PET-OMat-S (machine-learned potential) predicts that the (11-20) surface of GaAl3Sb4 in R3m (6.6 Å film) has an E_surf of 0.53 J/m².

DFT (PBE) gives the (0001) surface of rhombohedral Sb in R-3m (11.0 Å film) (remark: doubtful: it includes the strain energy of another functional's geometry) an E_surf of 0.11 J/m².

EAM (force field) predicts that a (112̄0)-oriented hexagonal close-packed Ru surface (6.8 Å film) has an E_surf of 3.16 J/m².

MEAM (force field) predicts that a (001)-oriented Fe₂Cr surface in No. 69 (11.8 Å film) (remark: not the ground state) has an E_surf of 2.36 J/m².

DFT (PBEsol) gives a (100)-oriented Au₂Sc surface in No. 139 (3.5 Å film) an E_surf of 1.70 J/m².

rSCAN predicts that a (110)-oriented Al₄Cu surface in No. 71 (9.0 Å film) (remark: doubtful: it includes the strain energy of another functional's geometry) has an E_surf of 0.82 J/m².

r2SCAN meta-GGA predicts that a (110)-oriented Cr₃Si surface in No. 225 (6.0 Å film) (remark: doubtful: it includes the strain energy of another functional's geometry) has an E_surf of 2.22 J/m².

BLYP gives a (110)-oriented C1b PtMnSb surface (4.4 Å film) (remark: doubtful: it includes the strain energy of another functional's geometry) an E_surf of 0.62 J/m².

PET-OMAD-S (machine-learned potential) predicts that a (100)-oriented ReTaSi₄ surface in No. 12 (7.9 Å film) has an E_surf of 1.86 J/m².

DFT (PBEsol) predicts that a (100)-oriented PbHf₂Si surface in No. 31 (7.9 Å film) (remark: doubtful: it includes the strain energy of another functional's geometry) has an E_surf of 1.46 J/m².

PET-OMat-S (machine-learned potential) predicts that a (110)-oriented NiPtSi₂ surface in No. 99 (4.6 Å film) (remark: doubtful: the cells may differ in a second way, such as a distortion that only some of them made, so their differences needn't come from the stated change) has an E_surf of 0.70 J/m².

DFT (PBEsol) gives a (100)-oriented MoPt2-type Ni₂V surface (3.7 Å film) an E_surf of 2.93 J/m².

r2SCAN meta-GGA predicts that a (010)-oriented Zn₂CdMgO₄ surface in No. 38 (8.0 Å film) has an E_surf of 2.27 J/m².

optB88-vdW predicts that a (010)-oriented ordered TaW₁.₅Mo₀.₅ surface in No. 35 (9.1 Å film) (remark: doubtful: it includes the strain energy of another functional's geometry) has an E_surf of 2.99 J/m².

PET-OMat-S (machine-learned potential) predicts that the (100) surface of Ag3Al in Pmmn (4.6 Å film) has an E_surf of 0.74 J/m².

DFT (PBE) predicts that a (001)-oriented Al₂Ni surface in No. 71 (8.0 Å film) has an E_surf of 1.57 J/m².

DFT-LDA gives a (112̄0)-oriented Ge₃C surface in No. 187 (9.0 Å film) (remark: doubtful: it includes the strain energy of another functional's geometry) an E_surf of 0.08 J/m².

DFT (PBE) gives a (112̄0)-oriented Al₃In₂AsSb₄ surface in No. 160 (6.7 Å film) an E_surf of 0.44 J/m².

CHGNet 0.3.0 (machine-learned potential) predicts that a (0001)-oriented dhcp La surface in No. 194 (15.2 Å film) has an E_surf of 0.45 J/m².

r2SCAN meta-GGA gives a (110)-oriented antifluorite SnMg₂ surface (11.9 Å film) (remark: doubtful: it includes the strain energy of another functional's geometry) an E_surf of 0.69 J/m².

PET-OMAD-S (machine-learned potential) predicts that a (100)-oriented ordered PtGe₀.₅Si₀.₅ surface in No. 31 (3.6 Å film) has an E_surf of 1.16 J/m².

CHGNet 0.3.0 (machine-learned potential) predicts that a (110)-oriented ordered Mg₀.₅Zn₀.₅Se surface in No. 123 (10.9 Å film) has an E_surf of 0.09 J/m².

DFT (PBE) predicts that a (100)-oriented PtIrSi₂ surface in No. 31 (7.1 Å film) (remark: doubtful: it includes the strain energy of another functional's geometry) has an E_surf of 1.92 J/m².

DFT (PBEsol) gives a (101)-oriented Bi₂O₂S surface in No. 139 (3.6 Å film) an E_surf of 0.39 J/m².

PET-OMAD-S (machine-learned potential) gives a (112̄0)-oriented ordered Cs₀.₅Rb₀.₅F surface in No. 166 (8.4 Å film) an E_surf of 0.27 J/m².

r²SCAN+SOC gives a (001)-oriented PdTh surface in No. 62 (5.8 Å film) (remark: doubtful: it includes the strain energy of another functional's geometry) an E_surf of 1.46 J/m².

r2SCAN meta-GGA gives a (101̄0)-oriented AlGaInAs₃ surface in No. 186 (10.6 Å film) an E_surf of 0.57 J/m².

BLYP gives the (10-10) surface of Cu5Zn in P-3m1 (8.8 Å film) (remark: doubtful: it includes the strain energy of another functional's geometry) an E_surf of 1.07 J/m².

DFT (PBEsol) predicts that a (100)-oriented AuSrSi₃ surface in No. 107 (8.8 Å film) has an E_surf of 0.85 J/m².

DFT-LDA gives a (112̄0)-oriented ordered Ta₀.₅Nb₀.₅C surface in No. 187 (5.5 Å film) an E_surf of 2.48 J/m².

SevenNet-0 (machine-learned potential) predicts that the (001) surface of ReSTe in F-43m (15.0 Å film) has an E_surf of 0.25 J/m².

SevenNet-0 (machine-learned potential) predicts that a (001)-oriented rutile VO₂ surface (7.1 Å film) has an E_surf of 1.22 J/m².